Simulation summary

Within PBEsol, CuS (Amm2) is found to have a magnetic moment per atom of 0.00 μ_B/atom.